First-principles data

HSE06 hybrid DFT run on ordered Ga0.5Al0.5BO3 (space group P2/c) finished: computed band gap E_g = 5.82 eV
r²SCAN+rVV10 run on V3NbO10 (space group I4/mmm) finished: computed band gap E_g = 0.78 eV
DD-RSH-CAM run on Be2MgO3 (space group Cmc21) finished: computed band gap E_g = 9.35 eV
HSE06 hybrid DFT run on Sr2GeAs4 (space group I-42d) finished: computed band gap E_g = 0.71 eV
HSE06 hybrid DFT run on PbBiTe4 (space group P-3m1) finished: computed band gap E_g = 0.80 eV
r2SCAN meta-GGA run on MgTi2N3 (space group P-3m1) finished: computed band gap E_g = 0.00 eV
HSE06 hybrid DFT run on ReAlO4 (space group C2/m) finished: computed band gap E_g = 0.39 eV
r2SCAN meta-GGA run on Fe3CrSi4 (space group R3) finished: computed band gap E_g = 0.00 eV
r2SCAN meta-GGA run on GaAl4N5 (space group P3m1) finished: computed band gap E_g = 3.55 eV
HSE06 hybrid DFT run on PdSiS3 (space group C2/m) finished: computed band gap E_g = 2.33 eV
r²SCAN+rVV10 run on K2MgZnH2F4 (space group I4/mmm) finished: computed band gap E_g = 5.30 eV
r2SCAN meta-GGA run on ordered Rb0.5K0.5BiO3 (space group P4/mmm) finished: computed band gap E_g = 0.00 eV